Computed values

Q: What does r²SCAN+rVV10 give for Tl3Sc2CrSe6 (C2/m, No. 12)?
A: The magnetic moment is 0.0 μB/atom.

Q: What does r²SCAN + spin-orbit coupling give for BaHfWN4 (P21/m)?
A: The valence spin splitting is 0.00 meV, the valence spin splitting coefficient α is 0.00 eV Å, the conduction spin splitting is 0.00 meV and the conduction spin splitting coefficient α is 0.00 eV Å.

Q: What does r2SCAN give for Ba2Ca3Au4 (P21/c, No. 14)?
A: The electrons per atom (filled shells, Ba 5p) is 6.0, the band centre from the Fermi level (filled shells, Ba 5p) is -14.24 eV, the electrons per atom (filled shells, Au 5d) is 9.9 and the band centre from the Fermi level (filled shells, Au 5d) is -4.77 eV.

Q: What does r²SCAN+rVV10 give for Sr2GeI6 (R-3m, No. 166)?
A: The volume is 42 Å³/atom.

Q: What does r2SCAN give for Sr3Mg11 (Immm, No. 71)?
A: The colour CIELAB (L*) is 90, the colour CIELAB (a*) is -1, the colour CIELAB (b*) is 0.00 and the colour CIELAB (C*) is 1.

Task: estimate the HSE06 result for CuCo2F9 (C2, No. 5).
Answer: calculated band gap 3.0 eV

Task: estimate the r²SCAN+rVV10 result for KPd2Te3 (R-3m, No. 166).
Answer: mean Bader charge (K) 0.81 e, mean Bader charge (Pd) -0.21 e and mean Bader charge (Te) -0.13 e

Task: estimate the r2SCAN result for RbV3O6(SeO3)2 (P63).
Answer: electrons per atom (filled shells, O 2p) 4.8 and band centre from the valence band top (filled shells, O 2p) -2.54 eV

Task: estimate the r²SCAN + spin-orbit coupling result for MgSb (Pbca, No. 61).
Answer: valence spin splitting 0.00 meV, valence spin splitting coefficient α 0.00 eV Å, conduction spin splitting 0.00 meV and conduction spin splitting coefficient α 0.00 eV Å

Q: What does r²SCAN+rVV10 give for Pd(NH3)2(NO2)2 (P-1, No. 2)?
A: The electrons per atom (filled shells, Pd 4d) is 8.7, the band centre from the valence band top (filled shells, Pd 4d) is -1.67 eV, the electrons per atom (filled shells, O 2p) is 4.4, the band centre from the valence band top (filled shells, O 2p) is -3.87 eV, the electrons per atom (filled shells, N 2p) is 3.4 and the band centre from the valence band top (filled shells, N 2p) is -6.37 eV.

Task: estimate the r²SCAN+rVV10 result for K2ZrSe2S (C2/c).
Answer: electron density of states mass 1.6 m_e, effective density of conduction states at 300 K 4.9e+19 per cm³, distance to the next conduction band 0.90 eV, hole mass 1.0 m_e, hole density of states mass 2.0 m_e and effective density of valence states at 300 K 7.4e+19 per cm³

Task: estimate the r2SCAN result for Zr2Pd2Au (Cmcm, No. 63).
Answer: reflectance (450 nm) 40 %, reflectance (550 nm) 41 %, reflectance (633 nm) 45 % and reflectance (650 nm) 45 %

Q: What does r2SCAN give for La5Al5Sn (P-6m2, No. 187)?
A: The mean Bader charge (La) is 1.07 e, the mean Bader charge (Al) is -0.71 e and the mean Bader charge (Sn) is -1.81 e.

Q: What does r2SCAN give for Zr2PdBe2 (P4/mbm, No. 127)?
A: The electrons per atom (filled shells, Zr 4d) is 2.9, the band centre from the Fermi level (filled shells, Zr 4d) is -1.73 eV, the electrons per atom (filled shells, Pd 4d) is 9.1 and the band centre from the Fermi level (filled shells, Pd 4d) is -3.57 eV.

Task: estimate the r2SCAN result for Sc6Rh5In (Immm).
Answer: mean Bader charge (Sc) 1.56 e, mean Bader charge (Rh) -1.70 e and mean Bader charge (In) -0.85 e

Task: estimate the r2SCAN result for Zr2Co3Ir (R-3m, No. 166).
Answer: formation energy -0.4 eV/atom